ThRu2P2 (Pnma) / hybrid DFT (HSE06) / calculated band gap 0.6 eV
InGeAsS (P3m1) / hybrid DFT (HSE06) / calculated band gap 1.1 eV
Li5Sc4NbRh4CdSn5 (I-4) / r²SCANh / calculated band gap 0.9 eV
GaSe (gallium selenide) (Fd-3m) / hybrid DFT (HSE06) / calculated band gap 3.3 eV [expt.: GaSe (β): band gap 2.1 eV (single crystal)]
K2NaSbSeS3 (P21) / r²SCAN+rVV10 / calculated band gap 2.1 eV
ZnGa2ON2 (P3m1) / DD-r²SCANH with spin-orbit coupling / calculated band gap 3.0 eV
Li2GaB2 (R-3m) / r²SCAN+rVV10 / calculated band gap 0.0 eV
K2ZnSiTe4 (I-42m) / DD-r²SCANH with spin-orbit coupling / calculated band gap 1.9 eV